DFT results

Ag4Al3 in R3
functional: hybrid DFT (HSE06)
density of states within about 0.4 eV of the Fermi level: 0.256 states/eV per atom

Zr4C2SbS(11-20) surface in P-6m2, slab thickness = 8.5 Å
functional: hybrid DFT (HSE06)
calculated band gap: 0.00 eV

LiBiZr2O6 in R3, fluorine-for-oxygen substitution (F_{O}) (site 2 of 2), 8.33% F-doped
functional: DFT (r2SCAN)
lattice constant a: 5.653 Å
lattice constant c: 14.23 Å
mean distance from the doped site to its 4 nearest neighbours: 2.481 Å
change in volume per atom: -0.498 %

monoclinic WP2, scandium-for-tungsten substitution (Sc_{W}), 25% Sc-doped
functional: DFT (r2SCAN)
lattice constant a: 8.677 Å
lattice constant b: 3.261 Å
lattice constant c: 7.506 Å
mean distance from the doped site to its 11 nearest neighbours: 2.780 Å
change in volume per atom: 5.027 %

Hf2ZrS4Te2 in P-3m1, neutral Te-on-S antisite (next to 3 Hf), 36-atom cell
functional: MS-PBEl
density of states within about 0.4 eV of the Fermi level: 0.234 states/eV per atom

NbNi(101) surface in P4/mmm, slab thickness = 13.2 Å
functional: hybrid DFT (HSE06)
calculated band gap: 0.00 eV

Ru3RhPt2(11-20) surface in P3m1, slab thickness = 4.1 Å
functional: DFT (PBEsol)
remark: doubtful
density of states within about 0.2 eV of the Fermi level: 1.669 states/eV per atom

CdSiPAs in Cc
functional: hybrid DFT (HSE06)
calculated band gap: 1.83 eV

Ti4TaAl2C3 in R3m
functional: DFT (PBEsol)
density of states within about 0.4 eV of the Fermi level: 0.343 states/eV per atom

ZnGeO3 in Pnma, P substituting for O (4-fold site), 1 in 24
functional: PBEsol+SOC
net spin moment of the cell: 0.999 μB
largest spin moment on one atom: 0.272 μB
largest orbital moment on one atom, in size: 0.001 μB

SrCa2Te3 in P-3m1, P substituting for Te (next to 6 Ca), 16.7% P
functional: DSH
remark: doubtful
calculated widest gap near the Fermi level: 1.283 eV

K2LiAg3V2O8 in P-4
functional: DFT (PBEsol)
formation energy: -1.69 eV per atom

Y3AlO6 in R-3, neutral aluminum-on-yttrium antisite (Al_{Y}), supercell size: 40 atoms, reference: pure elements
functional: DFT (r2SCAN)
formation energy: 2.98 eV

ScOI, S substituting for O (site 2 of 2) in a sheet, 1 in 8
functional: r²SCAN+D3(BJ)-ATM
remark: doubtful
ionization energy: 6.14 eV

Y2PTe(11-20) surface in P6_3/mmc, slab thickness = 10.1 Å
functional: DFT (PBEsol)
density of states within about 0.2 eV of the Fermi level: 0.324 states/eV per atom

La2Zn3Ge in Pmm2, Ag substituting for Zn (next to 2 Ge and 1 Zn), 1 in 12
functional: r²SCAN+D3(BJ)-ATM+SOC
remark: doubtful: it includes the strain energy of another functional's geometry
substitution energy: 0.29 eV

Mg3YCu8 in Cm, manganese-for-copper substitution (Mn_{Cu}) (site 1 of 4), 1 of 24 replaced
functional: BEEF-vdW
remark: doubtful: it includes the strain energy of another functional's geometry
substitution energy: 0.63 eV

TaNi4Ga(010) surface in C2/m, slab thickness = 3.9 Å
functional: DFT (r2SCAN)
mean distance to the nearest neighbour: 2.514 Å
distance between the film's outermost nuclei: 2.511 Å
shortest distance between two atoms: 2.510 Å

Zr3AlSe in Cmcm
functional: r²SCAN+SOC
density of states within about 0.4 eV of the Fermi level: 0.558 states/eV per atom

ZrCu6Ga6 in C2/m, neutral copper vacancy defect (v_{Cu}) (site 1 of 2), supercell size: 26 atoms, reference: pure elements
functional: PET-OMat-S (machine-learned potential)
formation energy: 0.70 eV

Cr3Fe(0001) surface in R-3m, slab thickness = 5.6 Å
functional: MEAM (force field)
surface energy: 2.36 J/m²

YLuO3 in R3c
functional: DFT (PBEsol)
electron effective mass: 0.44 electron masses

RbSbTe2(11-20) surface in R3m, slab thickness = 8.9 Å
functional: HISS
ionization energy: 4.57 eV

NbPt2(100) surface in Immm, slab thickness = 4.2 Å
functional: HSE03+SOC
work function: 4.81 eV

YbAuSb(10-10) surface in P6_3mc, slab thickness = 16.1 Å
functional: hybrid DFT (HSE06)
remark: doubtful: it includes the strain energy of another functional's geometry
surface energy: 0.90 J/m²

Ru4IrNi2 in P3m1, manganese-for-nickel substitution (Mn_{Ni}) (site 4 of 4), 25% Mn-doped
functional: hybrid DFT (HSE06)
density of states within about 0.4 eV of the Fermi level: 0.651 states/eV per atom

ordered Mg0.5Zn1.5SnO4 in C2/m, fluorine-for-oxygen substitution (F_{O}) (next to 1 Mg, 2 Sn and 1 Zn), 1 of 16 replaced
functional: hybrid DFT (HSE06)
remark: doubtful: it includes the strain energy of another functional's geometry
substitution energy: 1.00 eV

pyrite-type GeN2, rhenium-for-germanium substitution (Re_{Ge}), 1 of 8 replaced
functional: PBEsol+SOC
remark: doubtful: the moment doesn't fit the electron count, so bands are partly filled on this k-mesh
net spin moment of the cell: 2.252 μB
largest spin moment on one atom: 1.678 μB
largest orbital moment on one atom, in size: 0.038 μB

Y2FeC2 in C2/m, neutral C vacancy (next to 2 Fe), 30-atom cell
functional: HSE12
density of states within about 0.4 eV of the Fermi level: 0.238 states/eV per atom
spin polarisation near the Fermi level: -22.69 %
net spin moment of the cell: 14.26 μB
largest spin moment on one atom: 3.170 μB

Ge3Si in P3m1, P substituting for Si (site 1 of 4), 1 in 12
functional: DFT (r2SCAN)
substitution energy: 0.48 eV

In3PAsSb in P-4m2, neutral P vacancy (site 1 of 2), 24-atom cell, from the pure elements
functional: DFT (LDA)
remark: doubtful: it includes the strain energy of another functional's geometry
formation energy: 1.93 eV

Sr2Bi2O2S3(010) surface in C2/m, slab thickness = 5.9 Å
functional: HISS
remark: doubtful
ionization energy: 3.99 eV